| formula | space group | system | theory | calculated electronic band gap [eV] |
|---|---|---|---|---|
| monoclinic ordered Si₀.₅Sn₀.₂₅Ge₀.₂₅ | #9 | uniaxially strained by +2% along [001] | DFT (LDA) | 0.46 |
| trigonal RaCd₂Sb₂ | #164 | at 6 GPa | HISS+SOC | 0.79 |